Simulation summary

| Formula | Symmetry | Case | Theory | Result |
|---|---|---|---|---|
| Ca3Ag3SbPAs | P-6 | +0.5% biaxial strain in the (0001) plane | SevenNet-0 (machine-learned potential) | ΔE vs. the undeformed cell 0.244 meV/atom; mean in-plane normal stress in the tension-positive convention 0.347 GPa |
| GeSnSi4N8 | P1, triclinic | [100] axis strained uniaxially by -1.2% | PBEsol | ΔE vs. the undeformed cell 1.908 meV/atom; applied uniaxial stress (σ > 0 for tension) -4.610 GPa |